First-principles data

Zn4Cd6SeSTe8 (P1), -0.5% biaxial strain in the (001) plane / PBEsol / cell volume per atom: 29.8 Å3/atom